Simulation summary

rhombohedral Ti6Ru7Al in R-3, No. 148
functional: r2SCAN
mean formation energy of a set of vacancies: 3.20 eV

tetragonal V7Ir in I4/mmm, No. 139
functional: r2SCAN
mean formation energy of a set of vacancies: 2.33 eV

Ru3Al2Si in Cmmm
functional: r2SCAN
mean formation energy of a set of vacancies: 2.21 eV

orthorhombic ScCu3Al2 in Cmmm, No. 65
functional: r2SCAN
mean formation energy of a set of vacancies: 1.60 eV

tetragonal Ti2Mo2MnAlSi2 in I4/m, No. 87
functional: r2SCAN
mean formation energy of a set of vacancies: 2.34 eV

orthorhombic Mn3Al4 in Immm, No. 71
functional: r2SCAN
mean formation energy of a set of vacancies: 1.49 eV

rhombohedral Nb2Fe3Al3 in R-3m, No. 166
functional: r2SCAN
mean formation energy of a set of vacancies: 2.26 eV

Th2Tc3CoSi4 in Ibam
functional: r2SCAN
mean formation energy of a set of vacancies: 2.59 eV

orthorhombic MgNiCu in Imma, No. 74
functional: r2SCAN
mean formation energy of a set of vacancies: 1.41 eV

ScHf in P-6m2
functional: r2SCAN
mean formation energy of a set of vacancies: 2.50 eV

rhombohedral V9Mn8Fe2 in R3, No. 146
functional: r2SCAN
mean formation energy of a set of vacancies: 2.32 eV

rhombohedral Ti6TaRu7 in R-3, No. 148
functional: r2SCAN
mean formation energy of a set of vacancies: 1.94 eV

orthorhombic HfTa3Si2 in Fmm2, No. 42
functional: r2SCAN
mean formation energy of a set of vacancies: 2.65 eV

Hf2MoAl3 in P63/mmc
functional: r2SCAN
mean formation energy of a set of vacancies: 2.47 eV

hexagonal LiZnSi in P-6m2, No. 187
functional: r2SCAN
mean formation energy of a set of vacancies: 1.10 eV

tetragonal ScCoGa5 in P4/mmm, No. 123
functional: r2SCAN
mean formation energy of a set of vacancies: 0.83 eV